Compound & Space group & System & Functional & Result \\
\hline
Cs3Ag2Cl3Br2 & I4/mmm & (100) surface, 10.2 Å film & DFT (PBEsol) & E_vac − E_CBM 2.8 eV \\
ZrGe2O6 & C2/c & La substituting for Zr, 1-in-4 replacement & r2SCAN meta-GGA & cell spin magnetic moment 1 μB; maximum local spin moment 0.263 μB \\